Computed values

GGA-PBEsol predicts that the ZnAgSr<sub>2</sub>(110) surface (P4/mmm, #123) (slab thickness = 8.2 Å) has a surface energy γ of 0.60 J/m².
HSEsol predicts that the TiScLa<sub>2</sub>O<sub>6</sub>(010) surface (P2<sub>1</sub>/c, #14) (slab thickness = 8.5 Å) has a calculated energy band gap of 1.96 eV.